Relaxed structures from a DFT study of Fe on B's site at the As core of the 90° Shockley partial in BAs (F-43m)

They can include metastable forms and reference structures, such as a clean host or a free molecule. Learned potentials proposed many of the starting structures, and made any amorphous part.

The defect in the dipole's cell (As288B287Fe, net moment 3 μB), relaxed in r2SCAN:
576
Lattice="16.5858 -16.6472 0.0114 18.557 16.6472 -0.0169 0 0 13.5337" pbc="T T T"
As 17.328 -14.208 0.023
B 19.241 -13.5 0.023
As 13.286 -11.443 0.016
As 19.151 -11.43 0.015
B 15.238 -10.741 0.017
B 21.069 -10.712 0.011
As 9.282 -8.675 0.016
As 15.2 -8.659 0.013
As 21.036 -8.661 0.008
B 17.158 -7.973 0.011
As 17.174 -5.896 0.011
As 22.981 -5.924 0.007
B 7.257 -5.168 0.009
B 13.264 -5.176 0.006
B 19.14 -5.215 0.006
As 30.643 -3.226 0.003
As 7.19 -3.077 0.002
As 13.342 -3.089 0.006
As 19.225 -3.137 0.004
B 3.215 -2.429 0.024
B 15.356 -2.416 0.005
As 15.578 -0.342 0.019
B 17.566 0.349 -0.002
B 0.988 0.353 0.033
As 17.796 2.422 0.005
As 29.998 2.376 0.019
As 6.492 2.486 0.005
As 12.065 2.552 0.022
B 25.824 3.025 0.039
B 19.785 3.118 0.001
B 31.938 3.127 0.012
B 14.001 3.177 0.007
As 25.85 5.142 0.016
As 14.076 5.227 0.009
As 19.889 5.195 0.004
B 16.019 5.903 0.005
B 21.87 5.883 0.007
B 27.841 5.85 0.005
As 10.249 7.978 -0.003
As 16.051 7.963 0.007
As 21.903 7.967 0.005
B 12.188 8.639 0.018
B 17.992 8.661 0.003
B 23.874 8.659 0.009
As 12.179 10.679 0.037
As 17.975 10.731 0.003
As 23.858 10.754 0.003
B 14.103 11.373 0.001
B 19.912 11.434 0.002
As 19.838 13.51 0.002
B 15.943 14.178 -0.004
B 24.94 -5.294 0.061
As 2.99 -0.339 0.065
B 6.744 0.392 0.076
As 25.054 -3.261 0.242
B 26.961 -2.591 0.17
B 11.606 0.569 0.294
As 27.227 -0.592 0.424
B 9.953 0.563 0.989
As 9.328 2.539 1.524
B 10.281 -5.123 1.647
As 10.304 -3.006 1.587
As 29.506 -0.556 1.556
B 7.363 5.96 1.644
As 14.41 -14.215 1.712
B 16.336 -13.502 1.714
As 16.237 -11.431 1.708
As 22.04 -11.403 1.693
B 12.257 -10.782 1.707
B 18.173 -10.735 1.706
As 12.236 -8.671 1.698
As 18.136 -8.664 1.702
As 23.932 -8.657 1.682
B 8.29 -7.96 1.708
B 14.211 -7.97 1.705
B 20.078 -7.968 1.7
B 25.88 -8.026 1.713
As 25.883 -6.005 1.735
As 14.228 -5.876 1.704
As 20.095 -5.904 1.699
As 8.29 -5.835 1.696
B 16.21 -5.197 1.703
B 22.045 -5.226 1.699
As 22.13 -3.16 1.699
As 4.244 -3.102 1.717
As 16.294 -3.117 1.703
B 29.734 -2.579 1.72
B 6.199 -2.365 1.728
B 12.387 -2.354 1.679
B 18.284 -2.43 1.696
As 18.49 -0.356 1.683
As 24.253 -0.4 1.683
B 20.497 0.337 1.652
B 33.237 0.346 1.688
B 14.698 0.364 1.721
As 14.901 2.44 1.7
As 20.746 2.412 1.685
As 3.641 2.451 1.707
B 28.873 2.984 1.706
B 16.864 3.125 1.698
B 22.775 3.099 1.697
B 5.518 3.19 1.688
B 11.179 3.304 1.683
As 28.829 5.122 1.695
As 16.964 5.197 1.696
As 22.854 5.183 1.699
As 11.204 5.307 1.693
B 24.858 5.842 1.716
B 13.141 5.935 1.699
B 18.926 5.892 1.695
As 13.158 7.971 1.708
As 18.964 7.968 1.696
As 24.877 7.961 1.702
B 15.089 8.656 1.7
B 20.921 8.667 1.695
As 15.073 10.71 1.701
As 20.908 10.749 1.695
B 16.993 11.419 1.695
B 22.862 11.459 1.695
As 16.922 13.486 1.691
B 18.831 14.2 1.692
As 18.621 16.29 1.699
B 27.81 -5.326 1.769
As 27.844 -3.298 1.839
B 24.082 -2.491 1.814
As 12.732 -0.284 1.765
B 3.965 0.374 1.768
As 26.742 2.319 1.777
As 6.034 -0.267 1.867
B 26.207 0.287 1.945
As 9.848 -0.238 3.025
B 8.351 3.273 3.248
B 9.404 -2.298 3.288
As 32.288 -0.383 3.349
B 23.309 0.315 3.338
B 30.248 0.311 3.322
As 8.332 5.294 3.314
As 17.334 -14.205 3.405
B 19.243 -13.493 3.407
As 13.283 -11.448 3.397
As 19.152 -11.428 3.397
B 15.237 -10.744 3.397
B 21.072 -10.725 3.391
As 9.279 -8.679 3.397
As 15.203 -8.662 3.394
As 21.038 -8.67 3.389
B 11.249 -7.952 3.385
B 17.161 -7.972 3.392
B 22.97 -7.987 3.378
As 17.179 -5.896 3.39
As 22.973 -5.948 3.389
As 11.256 -5.833 3.367
B 24.914 -5.321 3.407
B 13.251 -5.16 3.396
B 19.141 -5.206 3.388
B 7.308 -5.107 3.397
As 30.661 -3.21 3.425
As 13.309 -3.064 3.403
As 19.223 -3.134 3.383
As 7.297 -2.972 3.391
B 3.198 -2.433 3.401
B 15.339 -2.408 3.399
B 21.188 -2.448 3.376
As 21.357 -0.37 3.362
As 2.973 -0.342 3.416
As 15.557 -0.335 3.435
B 0.997 0.356 3.393
B 11.791 0.395 3.439
B 17.57 0.351 3.401
As 17.799 2.424 3.388
As 23.714 2.375 3.411
As 29.97 2.385 3.378
As 12.027 2.48 3.37
As 6.47 2.553 3.393
B 13.976 3.141 3.389
B 19.79 3.116 3.38
B 31.928 3.118 3.379
As 25.843 5.134 3.432
As 14.063 5.207 3.389
As 19.893 5.197 3.384
B 27.839 5.842 3.395
B 16.011 5.89 3.388
B 21.875 5.891 3.386
B 10.253 5.958 3.382
As 10.257 7.978 3.4
As 16.046 7.954 3.389
As 21.911 7.98 3.385
B 12.197 8.632 3.409
B 17.988 8.655 3.388
B 23.888 8.679 3.389
As 12.195 10.663 3.433
As 17.972 10.727 3.387
As 23.885 10.789 3.383
B 14.107 11.381 3.405
B 19.907 11.43 3.385
As 19.83 13.503 3.382
B 15.953 14.181 3.387
As 24.936 -3.3 3.457
B 26.837 -2.596 3.527
B 25.814 3.015 3.475
B 6.925 0.559 3.693
As 26.522 -0.591 3.814
B 8.57 0.554 4.4
As 24.228 -0.556 4.926
As 9.19 2.518 4.926
As 10.29 -3.005 5.037
B 7.371 5.949 5.03
As 14.396 -14.217 5.091
B 16.328 -13.508 5.095
As 16.233 -11.434 5.091
As 22.038 -11.393 5.09
B 12.282 -10.748 5.088
B 18.17 -10.738 5.089
As 12.251 -8.653 5.077
As 18.132 -8.668 5.085
As 23.936 -8.658 5.066
B 8.288 -7.963 5.089
B 14.22 -7.961 5.083
B 20.073 -7.976 5.08
B 25.874 -7.994 5.094
As 25.876 -5.964 5.106
As 14.236 -5.874 5.08
As 20.084 -5.915 5.079
As 8.289 -5.842 5.084
B 27.81 -5.308 5.133
B 16.217 -5.195 5.08
B 22.028 -5.244 5.075
B 10.274 -5.124 5.064
As 22.08 -3.194 5.071
As 4.224 -3.12 5.085
As 16.301 -3.118 5.079
B 24.02 -2.57 5.093
B 29.67 -2.506 5.098
B 6.158 -2.369 5.082
B 18.288 -2.427 5.072
B 12.336 -2.348 5.116
As 18.496 -0.352 5.085
As 29.488 -0.41 5.058
B 20.477 0.348 5.063
B 33.227 0.346 5.051
B 3.846 0.37 5.121
B 14.58 0.371 5.141
As 14.885 2.439 5.089
As 20.731 2.421 5.077
As 3.638 2.458 5.088
B 16.858 3.121 5.079
B 22.747 3.11 5.077
B 28.956 3.089 5.096
B 5.522 3.21 5.09
B 11.13 3.171 5.06
As 11.178 5.229 5.067
As 16.962 5.196 5.08
As 22.845 5.192 5.08
As 28.879 5.177 5.082
B 13.122 5.897 5.084
B 18.925 5.889 5.076
B 24.844 5.866 5.097
As 13.149 7.946 5.094
As 18.963 7.965 5.078
As 24.87 7.971 5.084
B 15.086 8.636 5.083
B 20.919 8.664 5.077
As 15.076 10.69 5.085
As 20.903 10.743 5.075
B 16.994 11.416 5.08
B 22.855 11.446 5.075
As 16.932 13.489 5.079
B 18.842 14.201 5.077
As 18.635 16.292 5.064
As 27.808 -3.276 5.175
As 5.799 -0.288 5.172
As 12.499 -0.26 5.238
As 26.988 2.353 5.162
B 27.537 0.31 5.322
As 8.677 -0.268 6.405
As 11.27 -5.854 6.748
B 9.136 -2.329 6.663
As 21.432 -0.377 6.722
B 23.486 0.322 6.689
B 30.418 0.307 6.72
As 23.751 2.391 6.736
B 8.348 3.252 6.659
As 8.323 5.278 6.716
As 17.33 -14.206 6.79
B 19.241 -13.498 6.789
As 13.287 -11.441 6.783
As 19.153 -11.427 6.782
B 15.239 -10.739 6.784
B 21.07 -10.708 6.776
As 9.281 -8.674 6.782
As 15.202 -8.658 6.778
As 21.039 -8.655 6.773
B 11.255 -7.962 6.766
B 17.16 -7.969 6.777
B 22.976 -7.969 6.759
As 17.175 -5.893 6.774
As 22.984 -5.921 6.767
B 24.929 -5.259 6.79
B 7.257 -5.168 6.776
B 13.261 -5.175 6.771
B 19.138 -5.206 6.769
As 24.963 -3.204 6.78
As 30.647 -3.225 6.771
As 7.191 -3.077 6.769
As 13.337 -3.089 6.77
As 19.214 -3.131 6.764
B 3.216 -2.429 6.792
B 15.347 -2.416 6.766
B 21.185 -2.45 6.751
As 32.36 -0.376 6.752
As 2.991 -0.339 6.832
As 15.574 -0.341 6.785
B 0.989 0.354 6.801
B 6.744 0.391 6.843
B 17.561 0.352 6.765
As 17.792 2.424 6.771
As 29.999 2.378 6.784
As 6.493 2.484 6.772
As 12.065 2.55 6.791
B 25.823 3.028 6.794
B 19.78 3.12 6.767
B 31.94 3.129 6.778
B 14.002 3.176 6.776
As 25.847 5.144 6.778
As 14.077 5.225 6.778
As 19.887 5.197 6.77
B 10.25 5.941 6.755
B 16.02 5.902 6.773
B 21.867 5.891 6.768
B 27.84 5.851 6.77
As 10.252 7.971 6.764
As 16.053 7.962 6.776
As 21.902 7.972 6.769
B 12.19 8.635 6.787
B 17.993 8.66 6.771
B 23.873 8.66 6.775
As 12.182 10.674 6.807
As 17.977 10.731 6.772
As 23.858 10.756 6.769
B 14.104 11.373 6.769
B 19.913 11.435 6.77
As 19.84 13.51 6.771
B 15.946 14.179 6.766
B 26.908 -2.58 6.883
B 11.607 0.568 7.062
As 27.224 -0.582 7.167
B 9.953 0.562 7.757
As 29.495 -0.555 8.316
As 9.328 2.538 8.292
As 23.93 -8.659 8.443
B 10.281 -5.123 8.414
As 22.099 -3.156 8.438
As 10.304 -3.006 8.355
B 24.05 -2.474 8.422
B 12.387 -2.354 8.447
B 18.259 -2.429 8.445
As 24.25 -0.385 8.431
B 20.489 0.341 8.431
As 20.742 2.416 8.449
B 22.769 3.11 8.437
B 7.363 5.959 8.408
As 14.408 -14.215 8.479
B 16.335 -13.503 8.481
As 16.236 -11.431 8.474
As 22.04 -11.404 8.458
B 12.256 -10.781 8.473
B 18.172 -10.736 8.472
As 12.235 -8.67 8.464
As 18.134 -8.665 8.467
B 8.291 -7.959 8.475
B 14.209 -7.971 8.47
B 20.076 -7.969 8.464
B 25.871 -8.011 8.465
As 25.868 -5.981 8.472
As 14.225 -5.877 8.469
As 20.089 -5.905 8.46
As 8.29 -5.835 8.462
B 27.799 -5.318 8.53
B 16.206 -5.198 8.465
B 22.038 -5.224 8.455
As 4.245 -3.102 8.485
As 16.279 -3.117 8.463
B 29.705 -2.581 8.47
B 6.2 -2.365 8.496
As 18.482 -0.355 8.452
As 12.731 -0.284 8.533
B 33.233 0.347 8.454
B 3.966 0.374 8.535
B 14.698 0.364 8.49
As 26.742 2.332 8.53
As 14.901 2.439 8.469
As 3.641 2.451 8.473
B 28.873 2.988 8.469
B 16.864 3.125 8.466
B 5.518 3.19 8.453
B 11.179 3.304 8.452
As 28.829 5.125 8.461
As 16.965 5.197 8.465
As 22.852 5.19 8.452
As 11.204 5.307 8.463
B 24.858 5.843 8.479
B 13.141 5.935 8.467
B 18.926 5.893 8.462
As 13.158 7.971 8.477
As 18.964 7.968 8.464
As 24.877 7.962 8.467
B 15.089 8.656 8.468
B 20.922 8.667 8.462
As 15.072 10.711 8.47
As 20.909 10.749 8.463
B 16.993 11.419 8.463
B 22.863 11.459 8.463
As 16.921 13.486 8.459
B 18.83 14.2 8.461
As 18.619 16.29 8.466
As 27.798 -3.29 8.576
As 6.034 -0.267 8.634
B 26.216 0.307 8.68
As 9.848 -0.238 9.793
As 24.913 -3.291 10.045
B 8.35 3.275 10.015
B 22.965 -7.995 10.138
As 22.96 -5.959 10.143
As 11.257 -5.833 10.134
B 19.13 -5.216 10.15
As 19.186 -3.138 10.127
B 21.142 -2.455 10.107
B 9.405 -2.299 10.056
As 21.367 -0.373 10.132
As 32.281 -0.384 10.113
B 30.24 0.311 10.089
B 23.309 0.368 10.066
As 23.706 2.413 10.147
As 29.964 2.385 10.145
As 12.027 2.48 10.139
B 19.792 3.117 10.148
B 31.924 3.116 10.145
As 8.33 5.297 10.08
B 10.249 5.969 10.146
As 19.829 13.503 10.149
B 15.937 14.18 10.149
As 17.332 -14.207 10.171
B 19.242 -13.496 10.173
As 13.28 -11.45 10.163
As 19.149 -11.432 10.164
B 15.234 -10.748 10.163
B 21.07 -10.73 10.156
As 9.28 -8.678 10.164
As 15.199 -8.666 10.16
As 21.031 -8.678 10.153
B 11.25 -7.952 10.152
B 17.156 -7.978 10.158
As 17.171 -5.901 10.154
B 24.897 -5.313 10.157
B 13.252 -5.16 10.163
B 7.309 -5.108 10.164
As 30.638 -3.209 10.183
As 13.309 -3.065 10.172
As 7.298 -2.972 10.159
B 3.198 -2.433 10.168
B 15.34 -2.409 10.167
As 2.972 -0.342 10.182
As 15.557 -0.336 10.204
B 0.996 0.355 10.159
B 11.792 0.394 10.208
B 17.57 0.35 10.171
As 17.801 2.424 10.156
As 6.47 2.555 10.16
B 25.812 3.02 10.233
B 13.977 3.141 10.157
As 25.844 5.137 10.197
As 14.063 5.207 10.157
As 19.894 5.197 10.151
B 27.84 5.843 10.161
B 16.012 5.89 10.156
B 21.877 5.887 10.15
As 10.248 7.994 10.16
As 16.046 7.954 10.157
As 21.912 7.978 10.152
B 12.191 8.64 10.172
B 17.988 8.655 10.155
B 23.889 8.678 10.156
As 12.184 10.673 10.196
As 17.971 10.727 10.154
As 23.886 10.788 10.151
B 14.098 11.383 10.168
B 19.907 11.429 10.152
B 26.802 -2.573 10.279
As 26.557 -0.541 10.546
B 6.925 0.56 10.459
B 8.57 0.555 11.167
As 24.315 -0.359 11.645
As 9.19 2.52 11.693
As 12.251 -8.654 11.845
As 23.933 -8.653 11.832
B 20.05 -8.011 11.847
As 20.045 -5.969 11.844
As 14.236 -5.875 11.848
B 21.974 -5.327 11.837
B 16.218 -5.197 11.848
B 10.275 -5.125 11.832
As 21.911 -3.318 11.782
As 16.304 -3.121 11.849
As 10.292 -3.005 11.806
B 6.159 -2.369 11.849
B 18.295 -2.429 11.841
As 29.493 -0.411 11.833
B 20.487 0.344 11.829
B 33.224 0.344 11.817
As 20.737 2.418 11.844
B 16.86 3.12 11.847
B 22.752 3.109 11.845
B 11.128 3.176 11.825
As 11.175 5.235 11.831
As 16.963 5.195 11.847
As 22.847 5.191 11.848
As 28.878 5.177 11.85
B 13.12 5.9 11.849
B 18.927 5.888 11.844
B 7.37 5.953 11.797
As 18.963 7.964 11.845
B 15.083 8.638 11.848
B 20.921 8.66 11.845
As 15.072 10.693 11.849
As 20.904 10.741 11.842
B 16.991 11.416 11.845
B 22.856 11.445 11.842
As 16.924 13.489 11.841
B 18.837 14.2 11.841
As 18.633 16.291 11.829
As 14.391 -14.221 11.857
B 16.323 -13.513 11.862
As 16.227 -11.443 11.858
As 22.037 -11.393 11.857
B 18.161 -10.752 11.856
B 12.281 -10.749 11.855
As 18.117 -8.689 11.852
B 8.289 -7.964 11.857
B 14.22 -7.962 11.851
B 25.868 -7.976 11.857
As 25.863 -5.939 11.872
As 8.29 -5.842 11.852
B 27.801 -5.296 11.896
As 27.778 -3.264 11.939
As 4.224 -3.121 11.852
B 29.652 -2.507 11.861
B 12.338 -2.348 11.885
As 18.503 -0.355 11.852
As 5.799 -0.287 11.939
B 3.846 0.37 11.887
B 14.582 0.37 11.909
As 14.886 2.439 11.856
As 26.983 2.352 11.933
As 3.637 2.458 11.855
B 28.952 3.088 11.865
B 5.522 3.211 11.857
B 24.846 5.863 11.866
As 13.145 7.95 11.858
As 24.872 7.97 11.852
Fe 23.986 -2.536 11.96
As 12.5 -0.26 12.006
B 27.551 0.31 12.098
As 8.676 -0.267 13.171
B 9.136 -2.329 13.43
B 8.347 3.254 13.426
B 11.256 -7.962 13.534
B 22.974 -7.971 13.529
As 11.271 -5.854 13.516
B 21.219 -2.459 13.527
As 21.458 -0.38 13.478
As 32.363 -0.377 13.52
B 30.425 0.305 13.493
B 23.501 0.351 13.471
As 23.752 2.408 13.526
As 8.322 5.281 13.483
B 10.248 5.947 13.519
